Simulation summary

compound  symmetry  functional  remark  highest zone-center phonon frequency [cm⁻¹]
AlN$_2$Sc  P-6m2, No. 187  DFT-LDA  without LO-TO splitting  685
rock-salt HfN  -  DFT (PBEsol)  without LO-TO splitting  512